formula & case & theory & remark & energy difference from the polar Pca2_1 film, E − E$_{film}$(Pca2_1) [meV per formula unit] \\
\hline
antipolar orthorhombic (Pbca) HfO$_{2}$ doped with 3.12 cat.% Ca, charge-compensated by oxygen vacancies on 1.56% of the O sites & Hf$_{31}$CaO$_{63}$ SQS supercell, one configuration, matched to the polar phase's (111) plane at -2% biaxial strain, own lowest-energy orientation & DFT (LDA) & not checked against measurements & -23.2 \\
HfO$_{2}$ in the antipolar orthorhombic phase, space group Pbca (No. 61) & coherent with the (011) plane of the polar phase at +3% biaxial strain, in its own most stable orientation & DFT-PBEsol & not checked against measurements & 4.0 \\
antipolar orthorhombic (Pbca) Hf$_{0.5}$Zr$_{0.5}$O$_{2}$ doped with 6.25 cat.% Sc, charge-compensated by oxygen vacancies on 1.56% of the O sites & Hf$_{15}$Zr$_{15}$Sc$_{2}$O$_{63}$ SQS supercell, one configuration, matched to the polar phase's (001) plane at +3% biaxial strain, own lowest-energy orientation & DFT (LDA) & not checked against measurements & -32.5 \\
monoclinic (P21/c) ZrO2 with Sc on 6.25% of the cation sites and compensating vacancies on 1.56% of the O sites & clamped to the polar phase's (111) plane at +3% biaxial strain, in its own lowest orientation, one quasi-random Zr30Sc2O63 cell & DFT-PBEsol & not checked against measurements; the polar phase is strongly distorted & -43.4 \\
Ce-doped monoclinic Hf$_{0.5}$Zr$_{0.5}$O$_{2}$ (P21/c) with 6.25% of cation sites substituted & Hf$_{15}$Zr$_{15}$Ce$_{2}$O$_{64}$ SQS supercell, one configuration, matched to the polar phase's (001) plane at 0% biaxial strain, own lowest-energy orientation & r²SCAN+rVV10 & not checked against measurements & -19.1 \\
ZrO$_{2}$ (polar orthorhombic Pca2₁) doped with Y on 6.25% of the cation sublattice and charge-balanced by vacancies on 1.56% of O sites & Zr$_{30}$Y$_{2}$O$_{63}$ SQS supercell, one configuration, matched to the polar phase's (111) plane at +2% biaxial strain, own lowest-energy orientation & r²SCAN+rVV10 & not checked against measurements & 0.0 \\
t-phase Hf$_{0.5}$Zr$_{0.5}$O$_{2}$ (P42/nmc) with 3.12% Mg (cation-site basis) and 1.56% compensating O vacancies (O-site basis) & Zr$_{16}$Hf$_{15}$MgO$_{63}$ SQS supercell, one configuration, matched to the polar phase's (111) plane at -2% biaxial strain, own lowest-energy orientation & HSE06 on r²SCAN+rVV10 geometries & the same calculation in r2SCAN+rVV10 missed its lab check; the tetragonal cell is distorted, and is tetragonal only on average & 9.9 \\
tetragonal (P42/nmc) ZrO2 with Ti on 6.25% of the cation sites & clamped to the polar phase's (001) plane at -1% biaxial strain, in its own lowest orientation, one quasi-random Zr30Ti2O64 cell & r²SCAN+rVV10 & this method missed its lab check & 19.3 \\
antipolar orthorhombic (Pbca) ZrO2 with Al on 6.25% of the cation sites and compensating vacancies on 1.56% of the O sites & clamped to the polar phase's (001) plane at -3% biaxial strain, in its own lowest orientation, one quasi-random Zr30Al2O63 cell & DFT-r2SCAN & not checked against measurements & -49.7 \\
orthorhombic Pca2₁ Hf$_{0.5}$Zr$_{0.5}$O$_{2}$ & Hf$_{16}$Zr$_{16}$O$_{64}$ SQS supercell, one configuration, matched to the polar phase's (001) plane at -3% biaxial strain, own lowest-energy orientation & HSE06 on r²SCAN+rVV10 geometries & not checked against measurements & -68.1 \\
polar orthorhombic (Pca21) HfO2 with Ce on 6.25% of the cation sites & clamped to the polar phase's (111) plane at -2% biaxial strain, in its own lowest orientation, one quasi-random Hf30Ce2O64 cell & DFT-r2SCAN & not checked against measurements & -0.4 \\
t-phase Hf$_{0.5}$Zr$_{0.5}$O$_{2}$ (P42/nmc) with 6.25% La (cation-site basis) and 1.56% compensating O vacancies (O-site basis) & Hf$_{15}$Zr$_{15}$La$_{2}$O$_{63}$ SQS supercell, one configuration, matched to the polar phase's (111) plane at -2% biaxial strain, own lowest-energy orientation & HSE06 on r²SCAN+rVV10 geometries & the same calculation in r2SCAN+rVV10 missed its lab check; the tetragonal cell is distorted, and is tetragonal only on average & -19.9 \\
t-phase HfO$_{2}$ (P42/nmc) with 6.25% Al (cation-site basis) and 1.56% compensating O vacancies (O-site basis) & Hf$_{30}$Al$_{2}$O$_{63}$ SQS supercell, one configuration, matched to the polar phase's (001) plane at -1% biaxial strain, own lowest-energy orientation & r²SCAN+rVV10 & this method missed its lab check; the tetragonal cell is distorted, and is tetragonal only on average & 26.6 \\
polar orthorhombic (Pca21) ZrO$_{2}$ with Ce on 6.25% of the cation sites & Zr$_{30}$Ce$_{2}$O$_{64}$ SQS supercell, one configuration, matched to the polar phase's (111) plane at 0% biaxial strain, own lowest-energy orientation & DFT (LDA) & not checked against measurements & 0.0 \\
tetragonal (P42/nmc) ZrO2 with Sr on 3.12% of the cation sites and compensating vacancies on 1.56% of the O sites & clamped to the polar phase's (001) plane at -2% biaxial strain, in its own lowest orientation, one quasi-random Zr31SrO63 cell & DFT (LDA) & the same calculation in r2SCAN+rVV10 missed its lab check & -5.8 \\
Hf$_{0.5}$Zr$_{0.5}$O$_{2}$ (polar orthorhombic Pca2₁) doped with Y on 6.25% of the cation sublattice and charge-balanced by vacancies on 1.56% of O sites & Hf$_{15}$Zr$_{15}$Y$_{2}$O$_{63}$ SQS supercell, one configuration, matched to the polar phase's (111) plane at -2% biaxial strain, own lowest-energy orientation & r²SCAN+rVV10 & not checked against measurements & -0.6 \\